Computed values

One impact of a neutral 50 eV Kr atom on Cl/Si(100)-(2×1) (two Cl per dimer, one on each atom) (θi = 0°, b = 1.91 Å from Si at −1.2 Å and 0.14 Å from Si at −2.5 Å relative to the top, T_slab = 0 K, depth positive below the host's top atom and negative above) was studied in r2SCAN molecular dynamics (remark: one trajectory, not a mean), where its kinetic energy of the slab (at 1.2 fs) equals 0.00 eV, its kinetic energy of the slab (at 7.3 fs) equals 0.00 eV, its kinetic energy of the slab (at 13.3 fs) equals 0.00 eV, its kinetic energy of the slab (at 19.4 fs) equals 0.04 eV, its kinetic energy of the slab (at 25.6 fs) equals 0.18 eV and its kinetic energy of the slab (at 31.8 fs) equals 0.47 eV.